Calculated properties

Ca3Ni2Zn2Sb4 (P-3m1, trigonal), mercury incorporated on the zinc sublattice, substituted fraction x = 1/6
functional: GGA-PBEsol
substitutional energy: 0.40 eV

Hf2Fe2Zn (P4/mbm, tetragonal), neutral hafnium-site vacancy, 30 atoms per supercell, pure elements as reference
functional: N12
remark: doubtful: it includes the strain energy of another functional's geometry
formation enthalpy: 2.90 eV

La3Ni4Si2 (C2/m, monoclinic)
functional: HSE12
calculated electronic band gap: 0.00 eV

CaRuP, film with its surfaces parallel to the (100) planes, ≈12-Å-thick layer with the outermost Ca substituted by Sr, indices in the ordered crystal's lattice basis
functional: GGA-PBEsol
density of states N(E) averaged over approximately E_F ± 0.2 eV: 0.758 states/eV per atom